When scission of CH₃CHNCH₃* into CH₃CNCH₃* and H* on the (011) face of IrSi terminated by Si (axes b < a < c) is calculated with RPBE//rev-vdW-DF2 (remark: not checked against measurements), the ΔE_r (each adsorbed species calculated separately) is -0.25 eV.